We ran PBEsol+DMFT on C2Hf3S2Ti [P3m1, no. 156] and found that its largest lasting moment of a d shell in the paramagnet is 0.071 μB, its largest instantaneous moment of a d shell is 1.556 μB and its mass enhancement of the quasiparticles is 1.068. When Fe5GaGeMn [Amm2, no. 38] (+1% [010] uniaxial strain) is calculated with PBEsol+DMFT, the largest lasting moment of a d shell in the paramagnet is 2.195 μB and the largest instantaneous moment of a d shell is 2.781 μB.